Calculated properties

We ran r2SCAN+rVV10 on V substituting for Ti in TiTaAlC (space group P-6m2) (1 in 8) and found that its substitution energy is 0.7 eV.
When a selenium atom occupying a phosphorus lattice site in Sc2HfP2 (space group P4/mbm) (sublattice concentration 1/16) is calculated with SevenNet-0 (machine-learned potential), the substitution energy is 0.0 eV.
When Ti3SnC (space group P4/mbm) is calculated with PBEsol (remark: without LO-TO splitting), the ω_max(Γ) is 636 1/cm.
When a (001)-oriented MgAu6Zn5 surface (space group Immm) (t_film = 13.1 Å) is calculated with PBEsol, the work function φ is 4.9 eV.
We ran PBEsol on a gallium atom occupying an arsenic lattice site in Y6MnAs2 (space group P31m) (sublattice concentration 1/6) and found that its average DOS within approximately ±0.4 eV of the Fermi level is 0.923 states/eV per atom, its electron spin polarization in an energy window around E_F is 2.13 %, its total spin moment m_s of the cell is 1.291 Bohr magnetons and its highest spin magnetic moment among all atomic sites is 2.206 Bohr magnetons.
When Rh7Al (space group Fm-3m) is calculated with r2SCAN, the length of lattice vector a is 7.588 Å.
We ran r2SCAN on a neutral titanium-on-cobalt antisite defect (site 4 of 4) in TiTa2NbCo8 (space group Pmm2) (24-atom cell, chemical potentials of the pure elements) (remark: doubtful) and found that its energy of formation is 0.0 eV.
When a chromium atom occupying a copper lattice site in CuTi2Te4 (space group I4_1/amd) (sublattice concentration 1/4) is calculated with PBEsol, the substitution energy is 1.3 eV.